First-principles data

compound	space group	case	method	remark	result
3C-SiC	-	C–vacancy defect pair (C_Si–Vac_Si), in its lowest form at each charge	DFT-HSE06	the spin is unsure; not checked against measurements	transition level above the valence band top at a hydrostatic volume change of -1.5% (0/-1) 1.478 eV; transition level above the valence band top at a hydrostatic volume change of +1.5% (0/-1) 1.518 eV; transition level above the valence band top at -2% biaxial strain in the (001) plane in the most favourable orientation (0/-1) 1.416 eV; transition level above the valence band top at +2% biaxial strain in the (001) plane in the most favourable orientation (0/-1) 1.421 eV; transition level above the valence band top at -1% strain under uniaxial stress along [110] in the most favourable orientation (0/-1) 1.426 eV; transition level above the valence band top at +1% strain under uniaxial stress along [110] in the most favourable orientation (0/-1) 1.474 eV
low quartz (SiO2)	-	Mg–N defect pair (Mg_Si–N_O), in its lowest form at each charge	DFT-HSE06	the supercell may bias an open shell's anisotropy; depends on the cell's size; not checked against measurements	transition level above the valence band top at a hydrostatic volume change of -1.5% (+2/+1) 2.081 eV; transition level above the valence band top at a hydrostatic volume change of +1.5% (+2/+1) 2.244 eV; transition level above the valence band top at -2% biaxial strain in the (001) plane (+2/+1) 2.075 eV; transition level above the valence band top at +2% biaxial strain in the (001) plane (+2/+1) 2.327 eV; transition level above the valence band top at -1% strain under uniaxial stress along [100] in the most favourable orientation (+2/+1) 2.151 eV; transition level above the valence band top at +1% strain under uniaxial stress along [100] in the most favourable orientation (+2/+1) 2.189 eV
BN	F-43m, #216	Mg–Mg defect pair (Mg_B–Mg_B), in its lowest form at each charge	DFT-HSE06	not checked against measurements	transition level above the valence band top at a hydrostatic volume change of -1.5% (0/-1) 0.536 eV; transition level above the valence band top at a hydrostatic volume change of +1.5% (0/-1) 0.506 eV; transition level above the valence band top at -2% biaxial strain in the (001) plane in the most favourable orientation (0/-1) 0.458 eV; transition level above the valence band top at +2% biaxial strain in the (001) plane in the most favourable orientation (0/-1) 0.332 eV; transition level above the valence band top at -1% strain under uniaxial stress along [110] in the most favourable orientation (0/-1) 0.453 eV; transition level above the valence band top at +1% strain under uniaxial stress along [110] in the most favourable orientation (0/-1) 0.460 eV
m-HfO2	-	Sr–Cu defect pair (Sr_Hf–Cu_i), in its lowest form at each charge	DFT-HSE06	the supercell may bias an open shell's anisotropy; not checked against measurements	transition level above the valence band top at a hydrostatic volume change of -1.5% (0/-1) 2.880 eV; transition level above the valence band top at a hydrostatic volume change of +1.5% (0/-1) 2.986 eV; transition level above the valence band top at -2% biaxial strain in the (001) plane (0/-1) 2.992 eV; transition level above the valence band top at +2% biaxial strain in the (001) plane (0/-1) 2.894 eV; transition level above the valence band top at -1% strain under uniaxial stress along [100] (0/-1) 2.891 eV; transition level above the valence band top at +1% strain under uniaxial stress along [100] (0/-1) 2.979 eV